Within rev-vdW-DF2, Si2Cl6 adsorbed on Co/Si-terminated CoSi(100) precovered with 2.6 Me-amd per nm² (1.56 nm² cell, Me-amd: N,N'-dimethylacetamidinate) is found to have a shortest bond from adsorbate Si to surface Co of 2.26 Å, a shortest bond from adsorbate Cl to surface Co of 2.29 Å, a longest Cl-Si bond length within the adsorbate of 2.39 Å and a Si-Si bond length within the adsorbate of 2.40 Å.